DFT results

r²SCAN+rVV10 gives an Au (100)/monoclinic HfO₂ (111̄) junction (remark: this method failed a lab check: work of separation) an ideal work of separation of 0.849 J m-2.
r²SCAN+rVV10 predicts that a FePd (100)/CuGaS₂ (110) junction has a shortest film–substrate distance of 2.23 Å and an interface dipole Δ of -0.934 eV.